| compound | symmetry | functional | remark | average electron effective mass [m_0] |
|---|---|---|---|---|
| CdGa4Sb4Te | R3m | r2SCAN meta-GGA | - | 0.02 |
| CdMg2STe2 | C222 | HISS | - | 0.18 |
| orthorhombic Al3GaP3Sb | #25 | optB88-vdW | - | 0.22 |
| In3Ga2AlN6 | P3m1 | r2SCAN meta-GGA | - | 0.11 |
| trigonal cesium lithium iridium bromide Cs2LiIrBr6 | #164 | HSE06 hybrid DFT | - | 1.11 |
| Rb4AuI2Cl | P2/m | r2SCAN meta-GGA | doubtful | 0.92 |
| orthorhombic yttrium copper tin sulfide YCuSnS3 | #40 | DFT (PBEsol) | - | 0.82 |
| rhombohedral ZnSiN2 | #166 | DFT (PBEsol) | - | 0.43 |
| rhombohedral YCd2SbO6 | #146 | vdW-DF3-opt2 | - | 0.28 |
| Lu4Al3N7 | R3m | r2SCAN meta-GGA | - | 0.30 |
| orthorhombic AlInBAs3 | #31 | DFT-LDA | doubtful: the gap is so narrow that the bands may be inverted | 0.36 |
| ZnGa2Se3S | Cm | r2SCAN meta-GGA | - | 0.17 |
| tetragonal B3N2P | #119 | PBEsol+D3(BJ) | - | 0.42 |
| monoclinic lutetium scandium indium nitride LuScIn2N4 | #10 | r2SCAN meta-GGA | - | 0.25 |
| rhombohedral Sr2RbO6At | #148 | EV93 | - | 0.86 |
| SrSnBr6 | Fm-3m | GLLB-SC | - | 0.42 |
| SrMg2BiSb | Cmcm | SCAN+rVV10 | doubtful: the gap is so narrow that the bands may be inverted | 0.31 |
| trigonal thallium cadmium indium chloride TlCdInCl6 | #149 | TASK | doubtful | 1.71 |
| trigonal Be8SeO7 | #156 | AM05 | - | 0.58 |
| orthorhombic Au2GeSSe2 | #36 | r2SCAN meta-GGA | - | 0.59 |
| cubic Zn6GeO8 | #225 | r2SCAN+D3(BJ)-ATM | - | 0.25 |
| BeMg3Te4 | I-42m | DFT-LDA | - | 0.17 |
| rhombohedral SnPb4STe4 | #160 | DFT (PBEsol) | - | 0.12 |
| orthorhombic Al4P2AsSb | #38 | DFT-LDA | - | 0.28 |